K2LuF5 (Cmcm) / r²SCAN+rVV10 / ε_s: 6
ThCo2B2 (I4/mmm) / r²SCAN, harmonic / minimum optical phonon frequency at q = 0 (r2SCAN, imaginary given as negative): 130 1/cm / r2SCAN maximum zone-center phonon frequency without the nonanalytic correction: 584 1/cm / lowest cell-doubling phonon frequency (r2SCAN, negative if imaginary): 77 1/cm / most negative vibrational frequency with the r2SCAN meta-GGA (0 if all frequencies are real): 0 1/cm / highest r2SCAN phonon frequency: 615 1/cm / average phonon frequency (r2SCAN): 328 1/cm
Nb3Mo3Al2 (R32) / r²SCAN+rVV10 / ΔH_f: -0.2 eV per atom
MgZnNI (Pmma), temperature: 300 / Boltzmann equation in PET-MAD, on a structure that the potential relaxed and DFT didn't / average lattice thermal conductivity at 300 K from the Boltzmann transport equation with a machine-learned potential: 5.22 W/mK / MLIP-BTE lattice thermal conductivity κ_L in the best-conducting direction at 300 K: 8.98 W/mK / phonon thermal conductivity κ_ph in the direction where it is lowest, from the Boltzmann equation with an ML potential at 300 K: 1.46 W/mK / ratio of maximum to minimum directional lattice thermal conductivity at 300 K from the Boltzmann transport equation with a machine learning interatomic potential: 6.15 / directionally averaged lattice thermal conductivity κ_L of the isotopically pure crystal at 300 K from the phonon BTE with an ML potential: 5.42 W/mK / average phonon linewidth as a percentage of frequency at 300 K from a BTE calculation with a machine learning potential (MLP): 2.6 %
Rb2KGe3Cl9 (P21/m) / r²SCAN+rVV10 / magnetic moment per atom: 0.0 μB/atom
Li2IrAl (F-43m) / r2SCAN / ρ: 7.38 g/cm3 / atomisation energy per atom: 3.96 eV per atom / density of states at the Fermi level: 0.27 per eV per atom
Be2PtSe3 (P-4m2) / r2SCAN / bulk modulus of elasticity: 89 GPa / shear modulus of elasticity: 38 GPa / modulus of elasticity: 101 GPa
NaFe2As2 (I4/mmm) / PBEsol / largest local moment: 0.92 Bohr magnetons / spontaneous magnetization: 0.00 T / unsigned degree of spin polarisation at E_F: 0.0 % / energy gain of the FM state over the most stable alternative spin configuration: -17 meV per magnetic atom
Li3MgB5 (P-3m1) / r2SCAN / volume per atom: 11 A^3/atom
LiTaMoO6 (Pbcn) / r2SCAN / computed Kane energy E_P of the lowest direct interband transition: 0.20 eV
CeZr2O6 (Pca21) / PBEsol / magnetic moment per atom: 0.0 μB/atom
Li3Cu2Si (P-3m1) / r²SCAN+rVV10 / computed E_g: 0.0 eV
Ba2Mn2SbPF2 (P4mm) / r²SCAN, averaged at 300 K / average effective mass of holes: 0.56 m_e
Cs2Bi2O5 (P4/mmm) / r2SCAN / magnetic moment per atom: 0.0 μB/atom
Pt2CdZn (P4/mmm) / r2SCAN / ρ: 15.17 g/cm3 / decomposition energy (negative if stable): -6 meV per atom / atomisation energy per atom: 4.00 eV per atom / density of states at the Fermi level: 0.23 per eV per atom
Li6AgBiO6 (R-3m) / r2SCAN / ρ: 5.20 g/cm3 / decomposition energy (negative if stable): 36 meV per atom / atomisation energy per atom: 3.86 eV per atom
KLi3TiSe4 (R3m) / HSE06 / computed minimum direct band gap: 3.51 eV
PaO2Br (Cmcm) / r²SCAN, of the electrons alone, at long wavelengths / index of refraction (n): 2.081 / optical anisotropy Δn: 0.237
PdAsSe (C2/c) / r²SCAN+rVV10 / ρ: 6.77 g/cm3 / decomposition energy (negative if stable): 53 meV per atom / atomisation energy per atom: 3.75 eV per atom; vs measured: PdAsSe (kalungaite, Pa-3): density = 7.59 g/cm³ (calculated from X-ray cell, natural mineral)
IrGaGe (F-43m) / r2SCAN / ΔH_f: -0.3 eV per atom
TbNiIn2 (Cmcm) / PBEsol / mean linear thermal expansion coefficient at 300 K (full QHA, PBEsol): 14.4 10⁻⁶/K / PBEsol percentage of the other modes' thermal expansion cancelled at 300 K by phonons that stiffen on expansion: 0.0 %
LiSnAs (R3m) / r2SCAN / volume per atom: 24 A^3/atom
Cu2PSe4 (I-42m) / isotropic Eliashberg theory in PBEsol / isotropic Eliashberg T_c: 2.6 K
CaCdPCl (P-3m1) / r²SCAN+rVV10 / ρ: 3.73 g/cm3 / decomposition energy (negative if stable): 26 meV per atom / atomisation energy per atom: 3.58 eV per atom